Calculated properties

* AcAgTeO6 (P312): PBEsol+SOC (remark: doubtful: a missing or small moment may come from starting with too little spin, or none) calculated band gap 0.00 eV